Simulation summary

vdW-DF-C09 predicts that Nb_Sc in hexagonal Sc₃Ir₂CoSn₃ in #189 (substitution level 1/9) (remark: doubtful: it includes the strain energy of another functional's geometry) has a ΔE_sub of 1.2 eV.